Simulation summary

Calculations on diffusion of interstitial Cr in sinoite (Si<sub>2</sub>N<sub>2</sub>O) (path: the lowest for long-range travel along one line, charge +2) with hybrid DFT (HSE06) (remark: a rival form or path lies close; the supercell may bias an open shell's anisotropy; not checked against measurements) yield a strain derivative of the migration barrier for biaxial strain in the (001) plane (tensile positive) of -28 meV/% and a change in migration barrier per unit tensile strain, uniaxial stress along [100] of -11 meV/%.